Experimentally, unstrained TiO2 (anatase, I41/amd) has a smallest direct gap of 3.5 eV. At the DFT-r2SCAN level, anatase titanium(IV) oxide (+1.6% [001] uniaxial strain) shows a calculated min. direct gap of 2.896 eV.
As measured, BiOF (P4/nmm) has a band gap of 3.6 eV (approximate value). At the optPBE-vdW level, bismuthyl fluoride (P63mc, #186) shows a calculated VBM–CBM gap of 2.94 eV.
At the HISS+SOC level, Ag1 Au1 Zr2 (Pmmm, #47) (remark: doubtful: it relaxed to a cell whose proportions differ from the given one's by over 8%) shows a DOS within ~0.2 eV of E_F of 0.607 states/eV per atom and an average v_F of 6.553 10⁵ m/s.
At the PBE0 level, ordered Mg0.75Zn0.25O (P3m1, #156) (under biaxial strain of +1.5% in the (0001) plane, other dimensions fixed) shows a calculated VBM–CBM gap of 4.46 eV.